First-principles data

molybdenum(IV) sulfide (MoS₂), two-dimensional crystal by GGA-PBE (remark: without LO-TO splitting) → top zone-centre optical mode 459 cm^-1
CuAu-ordered In₀.₅Ga₀.₅P by PET-OMAD-S+D3(BJ) (machine-learned potential) → formation energy -0.24 eV/atom
germanium (Ge) (P4₃2₁2), +1.2% uniaxial strain along [110] by Tersoff (force field) (remark: without LO-TO splitting) → top zone-centre optical mode 289 cm^-1 [experimental value: unstrained Ge (diamond type, Fd-3m): highest zone-centre phonon = 301 cm⁻¹ (Raman scattering)]
scandium orthoniobate (ScNbO₄) (P2₁), on the lattice of YNbO4 by GGA-PBE (remark: doubtful) → directional harmonic mean hole mass ⟨1/mh*⟩⁻¹ 2.146 m_0
Ga4NP3 (P-4m2) by GFN1-xTB (tight binding) (remark: without LO-TO splitting) → top zone-centre optical mode 385 cm^-1
Pb7S6Se (C2/m) by HSE06@PBE → calculated Eg^dir 0.782 eV
HfZr₂O₆ (hafnium zirconium oxide) (C2), -3% uniaxial strain along [001] by GGA-PBE → mean atomic volume 25.2 Å³ per atom
Ga3AlAs3Sb (Cm), +1.6% uniaxial strain along [001] by r²SCAN → directional harmonic mean hole mass ⟨1/mh*⟩⁻¹ 0.124 m_0, energy relative to the unstrained structure 2.084 meV/atom, uniaxial stress (tension positive) 1.762 GPa
CsKPdBr4 (Pmmm), +6.75% shear strain between [100] and [010] by HSE → calculated band gap 2.58 eV
anatase titania, +1.2% biaxial strain in the (001) plane by GGA-PBE → lowest ω_opt(Γ) (< 0 if imaginary) 87.34 cm^-1, mean high-frequency relative permittivity 6.758, long-wavelength index of refraction (isotropic average) 2.600, birefringence (ne − no) -0.093 [experimental value: unstrained TiO2 (anatase, I41/amd): electronic permittivity = 6.25 (at 600 nm), refractive index = 2.5 (rounded value), size of the birefringence = 0.073 (at 589 nm)]
ordered Mg₀.₅Zn₀.₅O (Pmc2₁), +2% uniaxial strain along [100] by GGA-PBEsol → static relative permittivity 7.7
layered perovskite strontium pyroniobate (Cmc2₁), -1% biaxial strain in the (100) plane by PET-OMAD-S (machine-learned potential) → energy relative to the unstrained structure 1.296 meV/atom, average in-plane stress (tensile positive) -1.552 GPa